{"compound": "zinc-blende Si0.5Ge0.5", "system": "interstitial Ge, an ordered alloy, charge 0, atom: Ge with 3 Ge at 2.43 to 2.63 Å and 4 Si at 2.49 to 2.92 Å, part of the defect", "method": "r²SCAN", "remark": "metastable, as the same atoms form a lower defect; leaves out electrons in basins with no nucleus", "net Bader charge on Ge in the ground state [e]": -0.04, "shift in the QTAIM atomic charge of Ge from its value in the defect-free crystal [e]": 0.31}
{"compound": "decomposition of adsorbed SiCl4 to adsorbed SiCl3 and adsorbed Cl on silicon-terminated HfSi(210) (indexed with b < c < a)", "method": "harmonic transition-state theory on optB88-vdW//rev-vdW-DF2", "remark": "the same calculation in rev-vdW-DF2 missed its lab check on barriers; the saddle is mainly another motion than the bond's breaking", "log₁₀ of the forward rate constant k_f (s⁻¹) at 200 °C": 9.8, "log₁₀ of the forward rate constant k_f (s⁻¹) at 300 °C": 10.3, "log₁₀ of the forward rate constant k_f (s⁻¹) at 400 °C": 10.6, "log10(k_rev/s⁻¹) at 300 °C, per site at unit coverages": -9.8, "log10 γ at 300 °C, γ = reaction probability per gas-surface collision": -0.1}
{"compound": "bare W(110)", "system": "reaction Hf(NMe2)4 → Hf(NMe2)3* + NMe2* (Hf(NMe2)4 = tetrakis(dimethylamido)hafnium) at a full inhibitor layer of butylphosphonic acid (bound by BuPO3H2 → PC4H10O3* + ½ H2; 5.4 per nm²), 1.48 nm² cell", "method": "rev-vdW-DF2//r2SCAN+rVV10", "remark": "not checked against measurements; a structure isn't fully relaxed; a surface atom is drawn up, over an unknown barrier; from a constrained structure, not a true saddle; its electronic state is in doubt; the inhibitors move aside, over an unknown barrier", "transition-state energy relative to the separated reactants [eV]": 11.21, "E_TS − E_IS, with the adsorbed state as initial state (IS) [eV]": 11.84, "ΔE‡ shift of the TS level by the inhibitor (inhibited − uninhibited, best site on each) [eV]": 14.21}
{"compound": "LiIrAl2", "space_group": "Fm-3m", "method": "HSE06", "remark": "not checked against measurements", "ρλ at constant λ [×10⁻¹⁶ Ω m²]": 8.45}
{"compound": "solid Ga(py)Cl3", "system": "molecular crystal, space group P21/c, 4 formula units per primitive cell", "method": "r2SCAN+rVV10//rev-vdW-DF2", "remark": "the same calculation in rev-vdW-DF2 missed its lab check on differences between like compounds", "sublimation energy excluding zero-point and thermal contributions [kJ mol⁻¹]": 118.2, "sublimation enthalpy at 298 K, estimated as the static lattice energy magnitude minus 2RT [kJ mol⁻¹]": 113.3}
{"compound": "dissociation of adsorbed cyclo[CH(O)CH2CHCHCHCH] into cyclo[CCHCH2CH(O)CHCH]* and H* on Ru(10-15)", "method": "rev-vdW-DF2", "remark": "not checked against measurements", "reaction energy relative to isolated adsorbed species, without coadsorbate interactions [eV]": 0.12}
{"compound": "4H-SiC", "space_group": "P63mc", "system": "interstitial C next to O at an interstitial site, 4H polytype, charge +1, spin 1/2, about Cs symmetry, nucleus: Si with 4 C at 1.85 to 1.89 Å, 2.46 Å from the atom with the most spin, mean of 2 alike", "method": "PBEsol on HSE06 geometries", "Voronoi spin population of the atom [electrons]": 0.033}
{"compound": "the gas-phase reaction ZrBr4 + H2S → ZrBr3(SH) + HBr", "method": "transition-state theory on PBE0-D3(BJ)", "remark": "not checked against measurements; the saddle lies below the separated products; the barrier from the reactants' complex may be much higher", "lg(k′/s⁻¹) at 200 °C and 100 Pa coreactant partial pressure, pseudo-first-order": -2.7, "lg(k′/s⁻¹) at 300 °C and 100 Pa coreactant partial pressure, pseudo-first-order": -1.6, "lg(k′/s⁻¹) at 400 °C and 100 Pa coreactant partial pressure, pseudo-first-order": -0.8}
{"compound": "ordered InAs0.25P0.75", "space_group": "P-43m", "system": "N at an interstitial site, an ordered alloy", "method": "HSE06", "remark": "a lower state may be missing; this method missed its lab check on levels", "zero-phonon energy for electron capture at a centre of charge +1 [eV]": 0.83, "E_rel (e⁻ capture at q = +1) [eV]": 0.28, "average phonon energy ⟨ħω⟩ for electron trapping at a defect of charge +1 [meV]": 35, "lower-bound Huang-Rhys factor for capture of an electron by the defect with charge +1": 8.0, "classical activation energy for non-radiative electron capture by a centre of charge +1 [eV]": 0.27, "PL band maximum ħω_max for radiative capture of a CBM electron in charge state +1 [eV]": 0.55}
{"compound": "SiH3SiH2SiH2 adsorbed on Si-terminated C54-TiSi2(111) precovered with 17.6 Ti per nm²", "system": "1.36 nm² cell", "method": "RPBE//rev-vdW-DF2", "remark": "the same calculation in rev-vdW-DF2 missed its lab check on clean surfaces; the program warned about an electronic state; an adsorbed state may be short-lived", "E_f (vs. SiH4(g), H2(g)) [eV]": -1.46, "ΔE_ads relative to the clean surface (positive = weaker adsorption) [eV]": -1.89}
{"compound": "one Ca atom on free-standing graphene with a Stone-Wales defect", "method": "RPBE on r2SCAN+rVV10 geometries", "remark": "the same calculation in r2SCAN+rVV10 missed its lab check", "maximum binding energy over all sites, relative to the free atom (positive = bound) [eV]": 1.44, "penetration transition-state energy vs. free atom [eV]": 6.26, "most favorable site energy, adatom on the perfect sheet as reference [eV]": -1.08, "energy at the top of the pass-through path measured from the adatom state on the pristine monolayer [eV]": 6.62}
{"compound": "adsorbate-free Cu(111)", "system": "Si atom (in ClH2Si; bonded to 2 H and Cl, and to 3 Cu of the surface) of the adsorbed product of the step SiH2Cl2 → SiH2Cl* + Cl*, coverage 1.14 per nm²", "method": "RPBE ΔSCF on r2SCAN+rVV10 geometries", "remark": "its lab check passed, but had no case like this; the product may have lower forms", "binding energy of the Si 2p3/2 photoemission line (zero at the Fermi level, calibrated using one measured line) [eV]": 100.27}
{"compound": "HfSiO4 with an amorphous structure", "system": "reaction Hf-O + HCl → Hf-Cl + H-O of one molecule with one Hf-O bond, at one 1.99 Å bond picked for a low transition state, with the attacked Hf bonded to 5 O, and the leaving O to 1 Si and 1 Hf at an angle of 109° to the bond", "method": "r2SCAN+rVV10", "remark": "a learned potential made the glass; other bonds change too; the attacked bond doesn't fully break", "zero-point contribution to the energy of reaction (referenced to the isolated molecule and pristine glass) [eV]": 0.15}
{"compound": "process e⁻ + IrCl(NH2) → IrCl⁻ + NH2 (DEA, gas phase)", "method": "CCSD(T)//ωB97X-D3(BJ)", "remark": "not checked against measurements; a ground state's spin is unsure; spin-contaminated", "0 K thermochemical threshold energy [eV]": 1.56}
{"compound": "polar Pca2₁ phase of ZrO2 with 12.5 cat.% Lu and 12.5 cat.% Nb", "system": "stress-free, one quasi-random Zr24Lu4Nb4O64 cell", "method": "HSE06", "remark": "not checked against measurements", "lattice parameter a [Å]": 5.280, "lattice parameter b [Å]": 5.059, "c-axis lattice parameter [Å]": 5.091}
{"compound": "amorphous In-Zn-O with In:Zn = 1:1", "system": "In atom (with a share of the trapped electrons; neighbours O at 2.09, 2.12 and 2.34 Å; nearest metal Zn at 2.95 Å; 3.65 Å from the defect) at interstitial H (charge -1; as a hydroxyl; nearest metals Zn at 2.7 Å, In at 2.7 Å, In at 2.8 Å, Zn at 2.8 Å and In at 3.0 Å)", "method": "HSE06 on r2SCAN geometries", "remark": "such values missed their lab check, which had only other elements; a learned potential made the glass; it may ionize in a larger cell; metals trap two of the electrons, and in HSE06 such forms are almost never as stable as charge +1; includes a lasting rearrangement of the glass; the sign means little, as η is near 1", "nuclear quadrupole interaction constant C_Q(¹¹⁵In) [MHz]": -357, "EFG tensor asymmetry": 0.96}